crystal & space group & case & functional & remark & result \\
\hline
(010)-oriented monoclinic SrMg$_3$SnN$_4$ surface & Cm & 3.4 Å film & optPBE-vdW & - & E$_{vac}$ − E$_{CBM}$ 3.31 eV \\
SrAuO2 & C2/m & neutral O vacancy (5-fold site), 24-atom cell, from the pure elements & PBEsol & - & E$_f$ 2.45 eV \\
tetragonal TiAl$_3$ & I4/mmm & Nb-for-Al substitution (Nb$_\text{Al}$) (site 3 of 5), 4.17% Nb & r2SCAN & - & unit-cell edge length a 3.884 Å; unit cell dimension c 33.26 Å; mean distance between the dopant and its 12 nearest neighbours 2.828 Å; ΔV$_{atom}$/V$_{atom}$ 0.723 % \\
tetragonal BaPdN & P4$_2$/mmc & Cl-for-N substitution (Cl$_\text{N}$), 1 in 8 & rev-vdW-DF2 & doubtful: it includes the strain energy of another functional's geometry & substitutional energy -0.78 eV \\
Co2Pd3 & R-3m & (10-11) surface, 9.2 Å film & N12 & - & magnetic moment per atom 0.87 μ_B/atom \\
PtAuAg2 & C2/m & - & HSE06 & doubtful: it includes the strain energy of another functional's geometry & ΔE$_f$ -0.05 eV atom⁻¹ \\
trigonal MgPb$_2$S$_2$Se & P3m1 & neutral Pb vacancy (V$_\text{Pb}$) (next to 3 S and 3 Se), 24-atom cell & HSE06 & - & average outward relaxation of the first-neighbor shell around the defect 0.177 Å; largest atomic shift in the host crystal 0.274 Å \\
orthorhombic In$_5$Al & Cmmm & - & HSEsol & doubtful & DOS within ~0.2 eV of E$_F$ 0.324 states/eV per atom \\
(001)-oriented perovskite YGaO$_3$ surface & Pnma & 7.9 Å film & r²SCAN+D3(BJ) & - & specific surface energy 1.81 J/m^2 \\
(010)-oriented orthorhombic Ni$_4$InSb surface & Cmcm & 8.7 Å film & PBEsol+DMFT & - & largest screened d-shell local moment in the paramagnetic phase 0.139 μB; maximum instantaneous local moment of a d shell 0.993 μB; quasiparticle mass renormalization 1.432 \\
tetragonal Y$_5$RuIr$_4$ & P4/mmm & - & HSE12s & - & calculated bandgap 0.00 eV \\
cubic antiperovskite Ca$_3$GeO & - & Na-for-Ca substitution (Na$_\text{Ca}$), 1 in 24 & AM05 & doubtful: it includes the strain energy of another functional's geometry & substitutional energy 0.84 eV \\